Calculated properties

Ga2Al3Sb5 [Cm]; PBEsol; mean distance from the Sb site to its 4 nearest neighbours: 2.659 Å
Sc2RuIr [P4/mmm]; PBEsol+DMFT; largest lasting moment of a d shell in the paramagnet: 0.033 μB; largest instantaneous moment of a d shell: 1.420 μB; mass enhancement of the quasiparticles: 1.040
Mo3SSe4Te [Cm], -3.6% biaxial strain in the (100) plane; HSE06+D3(BJ); calculated band gap: 1.31 eV
YZrO2 [P4/mmm]; LDA; density of states within about 0.2 eV of the Fermi level: 0.398 states/eV per atom; mean Fermi velocity: 6.868 10⁵ m/s
Zr2Co2Ag [Immm], -0.75% biaxial strain in the (001) plane; r2SCAN; volume: 16.4 Å³/atom
MoTaNbAl9 [Fmm2]; PBEsol; volume: 15.3 Å³/atom
AgBiF4 [P4/mmm]; PBEsol (remark: without LO-TO splitting); highest zone-center phonon frequency: 362 cm-1
Ti2Al [Immm]; PET-OMAD-S (machine-learned potential); formation energy: -0.28 eV/atom